Task: estimate the DFT (r2SCAN) result for LuGeNO2 (Imma) (remark: without LO-TO splitting).
Answer: ω_max(Γ) 786 cm^-1

Task: estimate the DFT-PBEsol result for HfTaW4 (Cmmm) (on the lattice of TiTaW4).
Answer: electronic DOS in a window of about ±0.2 eV centered on the Fermi energy 0.548 states/eV per atom, unscreened plasma energy averaged over polarisation directions 6.615 eV and orientationally averaged ρλ figure of merit 8.811 10⁻¹⁶ Ω m²

Task: estimate the mBJ result for NaCl-type CdS (+1% biaxial strain in the (001) plane).
Answer: theoretical electronic band gap 1.61 eV
As measured, unstrained CdS (wurtzite, P63mc) has a band gap of 2.42 eV (at Γ).

Q: What does DFT-PBEsol give for ordered Mg0.5Zn0.5S0.25Te0.75 (Pmm2)?
A: The V/N is 27.8 Å³/atom.

Task: estimate the BEEF-vdW result for PbB2S3F2 (P31m).
Answer: theoretical electronic band gap 3.28 eV

Task: estimate the r2SCAN+D3(BJ) result for Cd2Zn4S5Se (R3m).
Answer: V/N 21.6 Å³/atom

Task: estimate the DFT-PBEsol result for AgAl2B6 (P6/mmm).
Answer: electrical resistivity at 300 K 13.3 μΩ cm

Q: What does hybrid DFT (HSE06) give for ordered Ba0.25Sr0.75HN (Imm2)?
A: The theoretical electronic band gap is 2.30 eV.

Task: estimate the HISS result for Mn3Pt (Pm-3m).
Answer: magnetic moment 3.37 Bohr magnetons per atom

Task: estimate the DFT-PBEsol result for CTiV (P-3m1) (2 + 2 superlattice).
Answer: ΔHf -0.58 eV atom⁻¹

Task: estimate the SCAN result for CsLaTl2I6 (R3).
Answer: theoretical minimum vertical band gap 3.433 eV

Q: What does DFT-PBEsol give for L21 MnPd2Ge?
A: The electronic DOS in a window of about ±0.2 eV centered on the Fermi energy is 0.496 states/eV per atom, the mean Fermi speed is 5.632 10⁵ m/s, the spin polarization near EF is -10.41 % and the largest local spin magnetic moment μ_spin is 3.841 μ_B.

Q: What does DFT-PBEsol give for LaPdGa5 (P4/mmm)?
A: The lowest zone-center optical phonon frequency (negative if imaginary) is 60.24 cm^-1, the 300 K lattice-scattering resistivity in the basal plane is 21.95 μΩ cm, the e-ph resistivity at 300 K (I ∥ c) is 37.34 μΩ cm, the λep is 0.714 and the mean free path le of conduction electrons at 300 K is 5.164 nm.

Q: What does r2SCAN-L give for MgCdZnTe3 (Cm)?
A: The theoretical electronic band gap is 1.37 eV.

Task: estimate the optB88-vdW result for BaCaLa2Rh (P4/mmm).
Answer: ΔHf -0.30 eV atom⁻¹

Task: estimate the MACE-MPA-0+D3(BJ) (machine-learned potential) result for ordered Zr0.5Ti0.5Te2Br2 (C2).
Answer: K0 23 GPa